First-principles data

When D022 HfAl3 (space group I4/mmm) is calculated with MACE-MPA-0 (machine-learned potential), the bulk modulus is 118 GPa.